Simulation summary

[rev-vdW-DF2] ScCp3 adsorbed on Al/Sc-terminated Al3Sc(111) precovered with 2.5 (Cp) per nm², in-plane cell area 2.03 nm² (remark: the surface itself rearranges; an adsorbed state may be short-lived): shortest C–Sc bond length between adsorbate and surface = 2.49 Å, longest intra-adsorbate Sc-C bond length = 2.59 Å, longest C–C bond in the adsorbed species = 1.45 Å